Simulation summary

C16H10BrNO4 (P-1) | r²SCAN+rVV10 shifted to the HSE06 gap | RI at 589 nm (vibration direction 24° from a) 1.60 | refractive index at 589 nm for light polarized at 22° to b 1.97 | refractive index n for 589 nm light polarised at 45° to the c axis 2.73
HfZr2Al (P4/mmm) | r²SCAN | absolute value of the nuclear quadrupole coupling constant of zirconium 5.56 MHz | highest NQR transition frequency for Zr 1.67 MHz | zz component of the Al electric-field-gradient tensor in its principal axis system -1.98 ×10²¹ V/m² | EFG asymmetry parameter η at the Al site 0.00 | absolute value of the nuclear quadrupole coupling constant of aluminum 7.03 MHz | highest NQR transition frequency for Al 2.11 MHz